DFT results

1. Zn3Hg2Se3STe [Pm]: HSE06 (remark: doubtful: it includes the strain energy of another functional's geometry) ΔE_mix vs. R3m Hg2Zn3Se4Te and R3m Hg2Zn3S4Te 2.497 meV atom⁻¹
2. Zn3Hg2SeS3Te [Pm]: HSE06 (remark: doubtful: it includes the strain energy of another functional's geometry) ΔE_mix vs. R3m Hg2Zn3Se4Te and R3m Hg2Zn3S4Te -0.905 meV atom⁻¹